DFT results

gaseous Mo(EtCp)2H2⁻, doublet, anion of: bis(ethylcyclopentadienyl)dihydridomolybdenum; ωB97X-D3(BJ) (remark: the ion is at best metastable); Hirshfeld ρs per terminal H at the central Mo: 0